First-principles data

According to evGW0@r²SCAN, Sn2O3 (C2/m) has a theoretical E$_g$ of 2.58 eV.